Calculated properties

At the HSE06 level, C13H13N (P2_1, #4) shows a calculated band gap of 4.05 eV. According to r2SCAN, Au1 Ca2 Pt2 (Immm, #71) has a calculated band gap of 0.00 eV. At the HSE06 level, Pb1 S6 Sr2 U1 (R3, #146) shows a calculated band gap of 1.51 eV. At the HSE06 level, Ac1 Li1 O5 Te1 (C2/c, #15) shows a calculated band gap of 4.55 eV. At the GW (G₀W₀@r2SCAN) level, Be2GeSiP4 (I-4) shows a calculated band gap of 1.80 eV. At the HSE06 level, K2PmInCl6 (R3) (remark: 4f levels left out) shows a calculated band gap of 4.44 eV. According to HSE06, La5BiAs4 (R-3m) has a calculated band gap of 0.00 eV. According to HSE06, Co4 Se8 Sn1 (F-43m, #216) has a calculated band gap of 0.46 eV.